Simulation summary

[r²SCAN with HSE06 band edges] gamma-GeMg₂O₄, Mg-site Gd (GdMg) (remark: further charges may be stable): number of unpaired spins in the +1 charge state (4f electrons not counted) = 0.00, number of unpaired spins in the 0 charge state (4f electrons not counted) = 1
[r²SCAN with HSE06 band edges] zinc-blende MgS, Mg-site Pr (PrMg) (remark: further charges may be stable): number of unpaired spins in the +1 charge state (4f electrons not counted) = 0.00, number of unpaired spins in the 0 charge state (4f electrons not counted) = 1
[r²SCAN with HSE06 band edges] ErKO₂ (R3̄m, no. 166), antisite K on the Er sublattice (KEr) (remark: further charges may be stable): number of unpaired spins in the -1 charge state (4f electrons not counted) = 1, number of unpaired spins in the -2 charge state (4f electrons not counted) = 0.00
[r²SCAN+rVV10 with HSE06 band edges] KNdS2 (#166), cobalt-on-neodymium substitution: number of unpaired spins in the +4 charge state (4f electrons not counted) = 4, number of unpaired spins in the +2 charge state (4f electrons not counted) = 4, number of unpaired spins in the +1 charge state (4f electrons not counted) = 1, number of unpaired spins in the -1 charge state (4f electrons not counted) = 3, number of unpaired spins in the -2 charge state (4f electrons not counted) = 2
[r²SCAN with HSE06 band edges] BaF₁₀Zr₂ (C2/c, no. 15), Ba-site Gd (GdBa) (remark: further charges may be stable): number of unpaired spins in the +1 charge state (4f electrons not counted) = 0.00, number of unpaired spins in the 0 charge state (4f electrons not counted) = 1
[r²SCAN with HSE06 band edges] O3-RhNaO2, Ho atom occupying a Na lattice site (remark: further charges may be stable): number of unpaired spins in the +2 charge state (4f electrons not counted) = 0.00, number of unpaired spins in the +1 charge state (4f electrons not counted) = 1
[r²SCAN with HSE06 band edges] AcO₆TmW (P312, no. 149), Tm-site Mg (MgTm): number of unpaired spins in the +2 charge state (4f electrons not counted) = 1, number of unpaired spins in the +1 charge state (4f electrons not counted) = 0.00, number of unpaired spins in the 0 charge state (4f electrons not counted) = 1, number of unpaired spins in the -1 charge state (4f electrons not counted) = 0.00
[r²SCAN with HSE06 band edges] SrSeO3 (P21/m), Er on Sr's site: number of unpaired spins in the +1 charge state (4f electrons not counted) = 0.00, number of unpaired spins in the 0 charge state (4f electrons not counted) = 1, number of unpaired spins in the -1 charge state (4f electrons not counted) = 0.00
[r²SCAN with HSE06 band edges] rhombohedral Al4C3 (R-3m), substitutional Pr on the Al site, crystallographic site 6c, frac. coords. [0, 0, 0.29]: number of unpaired spins in the +1 charge state (4f electrons not counted) = 1, number of unpaired spins in the 0 charge state (4f electrons not counted) = 0.00
[r²SCAN with HSE06 band edges] pseudowollastonite-type BaGeO₃ (C2/c, no. 15), Ba-site Nd (NdBa), 8f lattice site located at 0.09, 0.24, 0.5: number of unpaired spins in the +1 charge state (4f electrons not counted) = 0.00, number of unpaired spins in the 0 charge state (4f electrons not counted) = 1, number of unpaired spins in the -1 charge state (4f electrons not counted) = 0.00
[r²SCAN+rVV10 with HSE06 band edges] CuAlBr4 (P-42c), Tm on Cu's site: number of unpaired spins in the +2 charge state (4f electrons not counted) = 0.00, number of unpaired spins in the +1 charge state (4f electrons not counted) = 1, number of unpaired spins in the 0 charge state (4f electrons not counted) = 0.00, number of unpaired spins in the -2 charge state (4f electrons not counted) = 0.00
[r²SCAN+rVV10 with HSE06 band edges] CsSe₃TbZn (Cmcm, no. 63), antisite Tb on the Cs sublattice (TbCs) (remark: further charges may be stable): number of unpaired spins in the +2 charge state (4f electrons not counted) = 0.00, number of unpaired spins in the 0 charge state (4f electrons not counted) = 0.00, number of unpaired spins in the -1 charge state (4f electrons not counted) = 1
[r²SCAN with HSE06 band edges] DyPS₄ (I4₁/acd, no. 142), Dy-site Ca (CaDy), at (0, 0.25, 0.38), Wyckoff 8a (remark: further charges may be stable): number of unpaired spins in the 0 charge state (4f electrons not counted) = 1, number of unpaired spins in the -1 charge state (4f electrons not counted) = 0.00
[r²SCAN with HSE06 band edges] LiO₂Pr (P2₁/c, no. 14), antisite Li on the Pr sublattice (LiPr) (remark: further charges may be stable): number of unpaired spins in the 0 charge state (4f electrons not counted) = 0.00, number of unpaired spins in the -1 charge state (4f electrons not counted) = 1, number of unpaired spins in the -2 charge state (4f electrons not counted) = 0.00
[r²SCAN with HSE06 band edges] HgCdO2 (R-3m), Er on Hg's site: number of unpaired spins in the +1 charge state (4f electrons not counted) = 0.00, number of unpaired spins in the 0 charge state (4f electrons not counted) = 1
[r²SCAN with HSE06 band edges] CaZr2TeO8 (Cmmm), Ho on Ca's site: number of unpaired spins in the +1 charge state (4f electrons not counted) = 0.00, number of unpaired spins in the 0 charge state (4f electrons not counted) = 1, number of unpaired spins in the -1 charge state (4f electrons not counted) = 0.00
[r²SCAN with HSE06 band edges] GeAs2O4 (#14), erbium-on-germanium substitution: number of unpaired spins in the +1 charge state (4f electrons not counted) = 0.00, number of unpaired spins in the 0 charge state (4f electrons not counted) = 1, number of unpaired spins in the -1 charge state (4f electrons not counted) = 0.00
[r²SCAN+rVV10 with HSE06 band edges] Cl₆LiNb (R3̄, no. 148), Li-site Dy (DyLi) (remark: further charges may be stable; The perfect crystal gains by a distortion that a defect or a carrier set off in another calculation, so it is probably unstable at 0 K, and these numbers are for the undistorted form): number of unpaired spins in the +2 charge state (4f electrons not counted) = 0.00, number of unpaired spins in the +1 charge state (4f electrons not counted) = 1
[r²SCAN with HSE06 band edges] BaCa₂O₉Si₃ (P1̄, no. 2), Ca-site Nd (NdCa), lattice site 2i, frac. coords [0.27, 0.22, 0.49]: number of unpaired spins in the +1 charge state (4f electrons not counted) = 0.00, number of unpaired spins in the 0 charge state (4f electrons not counted) = 1, number of unpaired spins in the -1 charge state (4f electrons not counted) = 0.00
[r²SCAN with HSE06 band edges] Dy2ZnS4 (Pnma), Zr on Dy's site, site 4a at 0 0 0: number of unpaired spins in the +1 charge state (4f electrons not counted) = 0.00, number of unpaired spins in the 0 charge state (4f electrons not counted) = 1, number of unpaired spins in the -1 charge state (4f electrons not counted) = 2
[r²SCAN with HSE06 band edges] tetragonal Sn2O(SO4) (P-42_1c), Nd-on-Sn substitution, atomic position 8e: 0.01, 0.16, 0.13: number of unpaired spins in the +1 charge state (4f electrons not counted) = 0.00, number of unpaired spins in the 0 charge state (4f electrons not counted) = 1, number of unpaired spins in the -3 charge state (4f electrons not counted) = 0.00
[r²SCAN with HSE06 band edges] InAl3N4 (Cm), Er on In's site: number of unpaired spins in the +1 charge state (4f electrons not counted) = 1, number of unpaired spins in the 0 charge state (4f electrons not counted) = 0.00
[r²SCAN+rVV10 with HSE06 band edges] BaTb2S4 (Pnma), Zr on Tb's site, site 4c at 0.08 0.25 0.9 (remark: further charges may be stable): number of unpaired spins in the +1 charge state (4f electrons not counted) = 0.00, number of unpaired spins in the 0 charge state (4f electrons not counted) = 1
[r²SCAN with HSE06 band edges] β-Al2O5Ti, Tb-on-Ti substitution (remark: further charges may be stable): number of unpaired spins in the +3 charge state (4f electrons not counted) = 0.00, number of unpaired spins in the 0 charge state (4f electrons not counted) = 1, number of unpaired spins in the -1 charge state (4f electrons not counted) = 0.00
[r²SCAN with HSE06 band edges] TbTaO4 (C2/c), Mg on Tb's site (remark: further charges may be stable): number of unpaired spins in the +3 charge state (4f electrons not counted) = 0.00, number of unpaired spins in the 0 charge state (4f electrons not counted) = 1, number of unpaired spins in the -1 charge state (4f electrons not counted) = 0.00
[r²SCAN with HSE06 band edges] AlGa₂N₃ (Imm2, no. 44), Ga-site Gd (GdGa): number of unpaired spins in the +1 charge state (4f electrons not counted) = 1, number of unpaired spins in the 0 charge state (4f electrons not counted) = 0.00
[r²SCAN with HSE06 band edges] BCa₃O₃Sb (P6₃/mmc, no. 194), Ca-site Tm (TmCa), site 2b, x/a = 0, y/b = 0, z/c = 0.25 (remark: further charges may be stable): number of unpaired spins in the +1 charge state (4f electrons not counted) = 0.00, number of unpaired spins in the 0 charge state (4f electrons not counted) = 1
[r²SCAN with HSE06 band edges] Mg2TiO4 (P4122), Sm on Mg's site, site 4c at 0.25 0.25 0.38 (remark: further charges may be stable): number of unpaired spins in the +1 charge state (4f electrons not counted) = 0.00, number of unpaired spins in the 0 charge state (4f electrons not counted) = 1
[r²SCAN with HSE06 band edges] MgBe2S3 (Cc), Ho on Mg's site (remark: further charges may be stable): number of unpaired spins in the +1 charge state (4f electrons not counted) = 0.00, number of unpaired spins in the 0 charge state (4f electrons not counted) = 1
[r²SCAN with HSE06 band edges] GeLa₂MgO₆ (R3̄, no. 148), La-site Er (ErLa): number of unpaired spins in the +2 charge state (4f electrons not counted) = 0.00, number of unpaired spins in the +1 charge state (4f electrons not counted) = 1, number of unpaired spins in the 0 charge state (4f electrons not counted) = 0.00
[r²SCAN+rVV10 with HSE06 band edges] RbDyS2 (#166), iron-on-dysprosium substitution: number of unpaired spins in the +2 charge state (4f electrons not counted) = 3, number of unpaired spins in the +1 charge state (4f electrons not counted) = 4, number of unpaired spins in the 0 charge state (4f electrons not counted) = 5, number of unpaired spins in the -1 charge state (4f electrons not counted) = 4
[r²SCAN with HSE06 band edges] CuDy₃GeSe₇ (P6₃, no. 173), Dy vacancy (VDy) (remark: further charges may be stable): number of unpaired spins in the +1 charge state (4f electrons not counted) = 0.00, number of unpaired spins in the -2 charge state (4f electrons not counted) = 1, number of unpaired spins in the -3 charge state (4f electrons not counted) = 0.00